Simulation summary

[r2SCAN + harmonic transition-state theory] O vacancy near the SiO2/Si0.5Ge0.5(001) interface, Si0.5Ge0.5 coherently strained to Si, 0.9 Å into the Si0.5Ge0.5 from interface 1, total charge 0, reaction: Si-Si + HCl → Si-Cl + H-Si (remark: one path at one site in one model; only H's modes are counted; no tunnelling; not checked against measurements): forward kinetic isotope effect, k_H/k_D, at 125 °C = 3.1, forward kinetic isotope effect, k_H/k_D, at 400 °C = 2.1, reverse-rate isotope ratio, H over D, at T = 125 °C = 2.7, reverse-rate isotope ratio, H over D, at T = 400 °C = 1.9